F-transfer step from adsorbed CF$_{3}$ to the Ir(100) surface, CF$_{3}$* → CF$_{2}$* + F* by rev-vdW-DF2 (remark: not checked against measurements) → reaction energy for separately adsorbed reactants and products -0.39 eV
F-transfer step from adsorbed Al(CH$_{3}$)F$_{2}$ to the Pt(111) surface, Al(CH$_{3}$)F$_{2}$* → Al(CH$_{3}$)F* + F* by RPBE//rev-vdW-DF2 (remark: this method puts whole depositions too far uphill; a bond is so stretched that an adsorbate may be little more than its pieces) → reaction energy for separately adsorbed reactants and products 1.51 eV
cleavage of hydrogen from surface-bound CH$_{3}$NC(CH$_{3}$)NCH$_{2}$, with CH$_{3}$NC(CH$_{3}$)NCH and H both staying adsorbed, on NiAl(100) terminated by aluminum by r2SCAN+rVV10//rev-vdW-DF2 (remark: not checked against measurements) → reaction energy for separately adsorbed reactants and products 0.55 eV
the reaction COH* → OH* + C* on Al/Cu-terminated θ-CuAl2(101) by r2SCAN+rVV10//rev-vdW-DF2 (remark: not checked against measurements; the surface itself rearranges) → reaction energy for separately adsorbed reactants and products -1.74 eV
InGaZnO$_{4}$ (amorphous), reaction Ga-O + HCl → Ga-Cl + H-O of one molecule with one Ga-O bond, at one 1.87 Å bond picked as typical, with the attacked Ga bonded to 5 O, and the leaving O to 1 Ga, 2 Zn and 1 In at angles of 103°, 106° and 131° to the bond by r2SCAN on r2SCAN+rVV10 geometries (remark: the same calculation in r2SCAN+rVV10 missed its lab check on reaction energies; a learned potential made the glass; other bonds change too; the search is unsure in glasses with a metal; the molecule falls apart with no barrier; the attacked bond doesn't fully break) → reaction energy ΔE referenced to the isolated molecule and the bare glass, negative if favorable 1.91 eV
monoclinic HfO$_{2}$(-111) ALD starting surface with 2.3 terminal hydroxyls and 2.3 bridging hydroxyls (OH) per nm², reaction O-Hf(NMe2)3* + O → O-HfO(NMe2)2* + NMe2 (ligand's substitution by a radical; following O-H* + Hf(NMe2)4 → O-Hf(NMe2)3* + HNMe2; the grafted Hf is bonded to two O of the surface), 1.31 nm² cell by RPBE//r2SCAN+rVV10 (remark: not checked against measurements) → reaction energy from separated reactants to separated products -1.46 eV
Si(100)-(2×1), with one Cl on each dimer atom, etch step (*Ge)(*Si)SiCl2 + Cl2(g) → (*Ge)SiCl3 + *SiCl (Cl2 breaking the Si-Si back bond; once the site has reacted with 1 Cl2; Ge in place of one of the site's Si neighbours), 1.18 nm² cell by rev-vdW-DF2//r2SCAN+rVV10 (remark: not checked against measurements; includes the strain of a crowded layer) → ΔE$_{rxn}$ from isolated reactants to product -2.22 eV, ΔE$_{rxn}$ (separated reactants → product, best site found) -2.55 eV
decomposition of surface-bound CH$_{3}$CH$_{2}$I to surface-bound C$_{2}$H$_{5}$ and I on Rh(111) with 3.0 coadsorbed CH$_{2}$CHCH$_{2}$ per nm², 1.01 nm² cell by optB88-vdW//rev-vdW-DF2 (remark: not checked against measurements) → reaction energy for separately adsorbed reactants and products -1.36 eV